Computed values

Formula & Case & Method & Remark & ¹⁷O quadrupolar coupling constant C_Q [MHz] \\
\hline
a-InGaZnO4 obtained at a quenching rate of 3 K ps⁻¹ & O atom (bonded to 1 In and 3 Ga; 3.65 Å from the defect) at an O vacancy holding one H (charge +1; as H on metal; the missing O was bonded to 3 In and 1 Zn; nearest metals In at 2.1 Å, In at 2.1 Å, In at 2.5 Å, Zn at 2.7 Å and Ga at 3.1 Å) & HSE06 on r2SCAN geometries & such values missed their lab check; a learned potential made the glass & -2.87 \\